First-principles data

HfSnO$_4$ (hafnium tin oxide) (Pmn2$_1$), +1% uniaxial strain along [001] | DFT (r2SCAN) | total energy per atom referenced to zero strain 0.471 meV per atom | σ$_{uniaxial}$ (tensile > 0) 1.357 GPa